First-principles data

r2SCAN predicts that Fe₃Ni₁₂Rh in P4/mmm has a D_calc of 9.17 g/cm3, an E_compound − E_competing phases of 15 meV atom⁻¹, an E_coh per atom of 4.79 eV atom⁻¹ and a DOS at E_F of 0.81 per eV per atom.

PBEsol gives Zr6Cu7Zn16 in Fm-3m a D_calc of 7.99 g/cm3, an E_compound − E_competing phases of -13 meV atom⁻¹ and a DOS at E_F of 0.44 per eV per atom.

r2SCAN gives PtSi₂ in Pnnm a D_calc of 8.70 g/cm3, an E_compound − E_competing phases of 42 meV atom⁻¹, an E_coh per atom of 5.42 eV atom⁻¹ and a DOS at E_F of 0.33 per eV per atom.

r²SCAN+rVV10 predicts that YB₂C₂ in P4/mbm has a D_calc of 4.41 g/cm3, an E_compound − E_competing phases of -50 meV atom⁻¹, an E_coh per atom of 7.03 eV atom⁻¹ and a DOS at E_F of 0.18 per eV per atom.

r2SCAN gives Cu₂MgIn₂S₅ in C222 a D_calc of 4.18 g/cm3, an E_compound − E_competing phases of 12 meV atom⁻¹ and an E_coh per atom of 3.74 eV atom⁻¹.

r²SCANh predicts that PbCd₁₆Be₇O₂₄ in P1 (non-spin-polarized) has a D_calc of 6.73 g/cm3.

r2SCAN gives Li₂₄TiNb₇O₃₂ in Cm a D_calc of 3.88 g/cm3, an E_compound − E_competing phases of 17 meV atom⁻¹ and an E_coh per atom of 5.39 eV atom⁻¹.

r2SCAN predicts that Cd₃Zn₁₂RuSe₁₆ in I4̄2m has a D_calc of 5.42 g/cm3, an E_compound − E_competing phases of 87 meV atom⁻¹ and an E_coh per atom of 2.83 eV atom⁻¹.

r²SCAN+rVV10 predicts that Sc₄GeTe₄ in C2/m has a D_calc of 5.30 g/cm3, an E_compound − E_competing phases of 3 meV atom⁻¹, an E_coh per atom of 4.78 eV atom⁻¹ and a DOS at E_F of 0.09 per eV per atom.

r2SCAN gives TaVI6 in P-31m a D_calc of 5.30 g/cm3, an E_compound − E_competing phases of 14 meV atom⁻¹ and an E_coh per atom of 3.18 eV atom⁻¹.

r2SCAN predicts that BiAuO₂ in Cmcm has a D_calc of 9.32 g/cm3, an E_compound − E_competing phases of 115 meV atom⁻¹ and an E_coh per atom of 3.60 eV atom⁻¹.

r²SCAN+rVV10 gives ScGa(BO₃)₂ in R3̄ a D_calc of 4.19 g/cm3, an E_compound − E_competing phases of 4 meV atom⁻¹ and an E_coh per atom of 6.56 eV atom⁻¹.

PBEsol gives RhPdPb₄ in I422 a D_calc of 12.93 g/cm3, an E_compound − E_competing phases of 9 meV atom⁻¹ and a DOS at E_F of 0.55 per eV per atom.

r²SCAN+rVV10 predicts that Li₂CuSb in F4̄3m has a D_calc of 5.36 g/cm3, an E_compound − E_competing phases of 32 meV atom⁻¹ and an E_coh per atom of 3.01 eV atom⁻¹.

r2SCAN gives AlI₃Cl₆ in P1̄ a D_calc of 2.51 g/cm3, an E_compound − E_competing phases of 14 meV atom⁻¹ and an E_coh per atom of 2.35 eV atom⁻¹.

r²SCAN+U predicts that Sr₁₆Co₇Nb₈SbO₄₈ in C2/m has a D_calc of 5.71 g/cm3, an E_compound − E_competing phases of 3 meV atom⁻¹ and a DOS at E_F of 0.04 per eV per atom.